manganese(II) oxide (MnO) (space group Cmc2₁) (-2% biaxial strain in the (001) plane) was studied in r2SCAN+rVV10, where its largest atomic spin magnetic moment equals 4.022 μ_B, its E_strain equals 3.904 meV per atom and its mean biaxial stress (tension positive) equals -2.477 GPa. Experiment gives unstrained MnO (Fm-3m) an ordered moment of 4.79 μB (for Mn). Within PBEsol, Al₂Ba₃MoO₉ (space group P3̄m1) is found to have a CBM effective mass of 1.22 mₑ.